DFT results

When a bromine-on-oxygen antisite (BrO) in triclinic NdMoO4Br (space group P-1) (2i site at (0.19, 0.43, 0.7)) is calculated with r2SCAN with HSE06 band edges, the zero phonon line (hole capture at charge 0) is 1.65 eV, the relaxation energy (hole capture at charge 0) is 0.88 eV, the mean phonon energy (hole capture at charge 0) is 66 meV, the classical barrier to nonradiative capture (hole capture at charge 0) is 0.17 eV, the emission peak if radiative (hole capture at charge 0) is 0.78 eV and the emission width at 300 K (hole capture at charge 0) is 0.61 eV.
We ran DD-RSH-CAM on a native selenium interstitial (Se(i)) in rock-salt CaSe and found that its transition level above valence band (+2/+1) is 0.21 eV, its transition level below conduction band (+2/+1) is 3.40 eV, its transition level above valence band (+1/0) is 0.59 eV and its transition level below conduction band (+1/0) is 3.02 eV.